* MnPtGa (space group F-43m): DFT-PBE (remark: not the ground state; without LO-TO splitting) maximum zone-center phonon frequency (no LO-TO splitting) 191 cm-1